Computed values

formula & space group & case & functional & remark & result & experimental value \\
\hline
CdTe & P6422 & - & PBEsol & - & K$_0$ 47 GPa & CdTe (cubic, F-43m): bulk modulus = 42.4 GPa (298 K) \\
HfZr$_2$TiSe$_8$ & P2/m & (100)-plane biaxial strain: -0.5% & rev-vdW-DF2 & - & theoretical energy band gap 0.00 eV & - \\
ordered WS$_{0.25}$Se$_{1.75}$ & Pm & [010], [001] shear strain component = +2.4% & PBE+D3(BJ) & - & average nearest-neighbor distance 2.502 Å; minimum first-shell distance around Se 2.530 Å; longest Se–neighbour distance in the first coordination sphere 2.543 Å & - \\
LiPbAs & P42/mmc & - & PBEsol & without LO-TO splitting & highest phonon wavenumber at q = 0 (without LO–TO splitting) 531 1/cm & - \\